First-principles data

TiAl3 (space group Fm-3m) was studied in MACE-MPA-0 (machine-learned potential), where its mean atomic volume equals 16.6 A^3/atom.
Within DFT (r2SCAN), PtZrGe2 (space group P4/nmm) is found to have a mean atomic volume of 17.4 A^3/atom.
Pb5S2Se2Te (space group C2/m) (-2.25% uniaxial strain along [010]) was studied in evGW0@r²SCAN, where its calculated band gap equals 0.67 eV.
Within DFT (r2SCAN), Fe2Pd8Ni (space group C2/m) is found to have a calculated band gap of 0.00 eV.